First-principles data

Q: What does r2SCAN with HSE06 band edges give for substitutional manganese on the zinc site (Mn_Zn) in trigonal barium zinc oxide (P3121, #152) (growth conditions giving the lowest defect formation energy)?
A: The formation energy (charge 0, Fermi level at VBM) is 0.44 eV.

Q: What does r2SCAN+rVV10 shifted to the HSE06 gap give for triclinic C18H4Cl4N4S4 (P-1, #2)?
A: The direct absorption coefficient at 589 nm is 24 per μm.

Q: What does DFT (r2SCAN) give for V2RhIr (Amm2)?
A: The electric field gradient V_zz at Ir is 6.68 ×10²¹ V/m², the η_Q(Ir) is 0.12, the absolute value of eQV_zz/h at the iridium nucleus is 132 MHz and the position of the highest-frequency peak in the iridium NQR spectrum is 66.1 MHz.

Q: What does r2SCAN+rVV10 give for W(110) on LiAlO2(100) (γ-LiAlO2 structure) (remark: this method failed a lab check: a work of adhesion's change between two substrates)?
A: The interfacial cleavage energy is 1.55 J/m², the W_adh (upper limit 2 × metal surface energy) is 1.55 J/m² and the angle of contact is 127 deg.

Q: What does r2SCAN+rVV10 with HSE06 band edges give for PbS (111) on rhombohedral MoS2 (0001) (remark: this method missed its lab check)?
A: The conduction band offset (film relative to the substrate) is 0.02 eV.

Q: What does r2SCAN+SOC give for CrCo2Ni6 (Fmmm)?
A: The orbital moment μ_L of Cr for b-axis magnetisation is 0.005 μB.

Q: What does r2SCAN+SOC give for CrSbSe2 (R-3m)?
A: The orbital moment of Cr for c-axis magnetisation is 0.008 μB, the orbital moment of Se for c-axis magnetisation is 0.005 μB and the Cr orbital moment for magnetization along the a axis is -0.005 μB.

Task: estimate the DFT (r2SCAN) result for rhombohedral B2CaPt7Sr2 (R-3m, #166).
Answer: electric field gradient V_zz at B -0.21 ×10²¹ V/m², absolute value of eQV_zz/h at the boron nucleus 0.208 MHz and position of the highest-frequency peak in the boron NQR spectrum 0.104 MHz

Task: estimate the DFT (r2SCAN) result for tetragonal HfPt2Ru (P4/mmm, #123).
Answer: absolute value of eQV_zz/h at the ruthenium nucleus 35.2 MHz, position of the highest-frequency peak in the ruthenium NQR spectrum 10.6 MHz, electric field gradient V_zz at Pt 6.52 ×10²¹ V/m² and η_Q(Pt) 0.10

Task: estimate the r2SCAN+SOC result for hexagonal Fe2HfSb (P63/mmc, #194).
Answer: magnetocrystalline anisotropy energy per unit volume 0.10 MJ/m³ and magnetic anisotropy ΔE 0.021 meV per magnetic atom

Task: estimate the r2SCAN+SOC result for hexagonal Mn3SiW2 (P63/mmc, #194).
Answer: orbital moment of W for c-axis magnetisation 0.016 μB, orbital moment of Mn for c-axis magnetisation 0.027 μB and Mn orbital moment for magnetization along the a axis 0.044 μB

Q: What does DFT (r2SCAN) give for HfIr3B4 (P63/m)?
A: The absolute value of eQV_zz/h at the iridium nucleus is 212 MHz and the position of the highest-frequency peak in the iridium NQR spectrum is 110 MHz.

Task: estimate the DFT (r2SCAN) result for the 197Au Mössbauer resonance in trigonal Au6Ca2In (P-3m1, #164).
Answer: Au quadrupole splitting -0.95 mm/s, electric field gradient V_zz at Au -8.96 ×10²¹ V/m² and η_Q(Au) 0.06

Task: estimate the r2SCAN+U+rVV10 shifted to the HSE06 gap result for orthorhombic Br2Cl2NiRb2 (Cmmm, #65).
Answer: threshold energy for direct absorption of 1 per micrometer 3.50 eV, theoretical absorption onset energy minus bandgap 0.62 eV, threshold energy for direct absorption of 10 per micrometer 3.56 eV, direct absorption coefficient at 589 nm 0.00 per μm and photovoltaic efficiency limit of a 0.5 μm film from direct optical transitions 1.1 %

Q: What does r2SCAN+SOC give for tetragonal CrPdZr2 (P4/mmm, #123)?
A: The magnetocrystalline anisotropy energy per unit volume is 0.31 MJ/m³, the magnetic anisotropy ΔE is 0.14 meV per magnetic atom, the magnetocrystalline anisotropy field μ₀H_A is 3.7 T, the dimensionless magnetic hardness (κ) is 3.02 and the upper bound on (BH)_max is 8 kJ/m³.

Q: What does r2SCAN+rVV10 give for orthorhombic HgTe2Zn (Pmn21, #31)?
A: The electric field gradient V_zz at Hg is -3.19 ×10²¹ V/m², the η_Q(Hg) is 0.62, the absolute value of eQV_zz/h at the mercury nucleus is 29.9 MHz and the position of the highest-frequency peak in the mercury NQR spectrum is 15.9 MHz.

Task: estimate the hybrid DFT (HSE06) result for Fe on C's site in 4H-SiC (P63mc) (site 2a at 0 0 0.19) (remark: further charges may be stable).
Answer: (+/2+) double donor level above the valence band 1.16 eV and (+/2+) double donor level below the conduction band 1.98 eV

In experiments on CoF3 (R-3c), the refractive index is 1.703 (at 589 nm, in the basal plane) and the refractive index is 1.726 (at 589 nm, along c).
Task: estimate the r2SCAN+U shifted to the HSE06 gap result for CoF3 (P3121).
Answer: ordinary index n_o at 589 nm (E ⊥ c) 1.66 and refractive index n_c at 589 nm 1.68

Task: estimate the result of a dielectric-dependent hybrid+SOC for the YScO3/YGa0.5Lu0.5O3 heterojunction on a (001) Na0.5Ag0.5SbO3 substrate.
Answer: valence band offset (first layer relative to the second layer) 0.050 eV

Experimentally, CuInSe2 (chalcopyrite, I-42d) has a band gap of 1.05 eV.
Task: estimate the GW (G0W0@HSE06) result for CuInSe2 (P-4m2).
Answer: theoretical direct gap E_g^dir 0.94 eV

Q: What does r2SCAN+SOC give for orthorhombic Pt4RhV (Cmc21, #36)?
A: The magnetocrystalline anisotropy energy per unit volume is 0.061 MJ/m³ and the magnetic anisotropy ΔE is 0.033 meV per magnetic atom.

Q: What does r2SCAN+SOC give for tetragonal Al4Fe8Y (I4/mmm, #139)?
A: The orbital moment of Y for c-axis magnetisation is -0.007 μB, the orbital moment of Al for c-axis magnetisation is -0.003 μB, the Y orbital moment for magnetization along the a axis is -0.011 μB and the Al orbital moment for magnetization along the a axis is -0.001 μB.

Task: estimate the DFT (r2SCAN) result for orthorhombic Cu3La (Pnma, #62).
Answer: C*_ab 9

Q: What does r2SCAN+rVV10 give for monoclinic Ba4PPt (P2/m, #10)?
A: The net magnetization is 0.00 Bohr magnetons per atom.

Q: What does r2SCAN+rVV10 shifted to the HSE06 gap give for KSbPo2 (C2/c)?
A: The direct absorption coefficient at 589 nm is 39 per μm.

Q: What does r2SCAN+SOC give for tetragonal CoGeHf4 (P4/mcc, #124)?
A: The magnetocrystalline anisotropy energy per unit volume is 0.19 MJ/m³ and the magnetic anisotropy ΔE is 0.13 meV per magnetic atom.

Q: What does DFT (r2SCAN) give for Ba3Mg4Zn4 (I-43m)?
A: The Mg–Zn nearest-neighbor distance is 2.69 Å and the Ba–Zn nearest-neighbor distance is 3.54 Å.

Task: estimate the r2SCAN+SOC result for tetragonal CaCoCuGe2 (I-4m2, #119).
Answer: Co orbital moment for magnetization along [1 −1 0] 0.086 μB

In the lab, CeO2 (Fm-3m) shows a band gap of 3.2 eV (approximate value).
Task: estimate the GW (G0W0@r2SCAN) result for cubic cerium(IV) oxide.
Answer: theoretical energy gap 3.25 eV

Task: estimate the hybrid DFT (HSE06) result for triclinic BaBr8Fe2Rb (P-1, #2).
Answer: theoretical energy gap 0.54 eV

Q: What does r2SCAN+U give for triclinic MnO7P2 (P-1, #2)?
A: The Mn RMS displacement per axis at 298 K is 0.060 Å, the P RMS displacement per axis at 298 K is 0.064 Å and the O RMS displacement per axis at 298 K is 0.088 Å.

Task: estimate the r2SCAN+SOC result for FeNiAl2 (P4/mmm).
Answer: orbital moment of Fe for c-axis magnetisation 0.034 μB and Fe orbital moment for magnetization along the a axis 0.032 μB